{"formula": "NaNO", "sg": "P21/c", "xc": "the Bethe-Salpeter equation (on r2SCAN's bands)", "S1 exciton binding energy (BSE) [eV]": 3.177, "ΔEST [meV]": 1124.2, "oscillator strength f of the lowest-energy bright exciton, maximized over light polarization [per nm³]": 0.5, "first bright exciton's total oscillator strength [per nm³]": 0.15, "energy of the first non-dark singlet exciton relative to the lowest singlet [meV]": 240, "first bright exciton energy above S1 [meV]": 240}
{"formula": "Ta4PdCs6Cl4F24", "sg": "P-1", "xc": "the Bethe-Salpeter equation (on r2SCAN's bands)", "S1 exciton binding energy (BSE) [eV]": 2.951, "ΔEST [meV]": 570.8}